PBEsol on HSE06 geometries run on monoclinic HfO2 (space group P21/c), Al on Hf's site next to interstitial Li, charge +1, spin 1/2, about C1 symmetry, nucleus: Hf with 7 O at 2.05 to 2.23 Å, 2.2 Å from the atom with the most spin finished: Voronoi atomic spin population ρ = -0.010 electrons
DD-PBE0 on HSE06 geometries run on Si-I, bismuth–tellurium complex (Bi_Si–Te_Si), charge 0, spin 1/2, about C3v symmetry, nucleus: Si with 4 Si at 2.35 to 2.36 Å, 3.87 Å from the atom with the most spin, mean of 3 alike (remark: probably depends on the cell's size) finished: Voronoi atomic spin population ρ = 0.011 electrons
DD-PBE0 on HSE06 geometries run on 3C-SiC (space group F-43m), phosphorus–vacancy complex (P_Si–Vac_C), 3C polytype, charge +2, spin 1/2, about C3v symmetry, nucleus: Si with 4 C at 1.87 to 1.91 Å, 3.03 Å from the atom with the most spin, mean of 3 alike finished: Voronoi atomic spin population ρ = 0.017 electrons